Calculated properties

Within PBEsol, the (001) face of strontium chromate(VI) (P2$_1$/c) (thickness t = 10.3 Å) (remark: doubtful) is found to have a γ$_{surf}$ of 0.3 J/m².
The (111) surface of α-AuTi3 (Pm-3m) (7.0 Å film) was studied in PET-OMAD-S (machine-learned potential), where its γ$_{surf}$ equals 1.9 J/m².
Within LDA, CuAl2-type iron distannide(101) surface (thickness t = 4.1 Å) (remark: not the ground state; doubtful: it includes the strain energy of another functional's geometry) is found to have a γ$_{surf}$ of 1.2 J/m².
Within LDA, baddeleyite-type TaNO(001) surface (thickness t = 5.1 Å) is found to have a γ$_{surf}$ of 2.0 J/m².